First-principles data

orthorhombic intermetallic W2Co (space group Fmmm, No. 69), cell parameters taken from Fe2Co; PBEsol (remark: doubtful); electronic density of states near the Fermi level (within about 0.2 eV) 0.700 states/eV per atom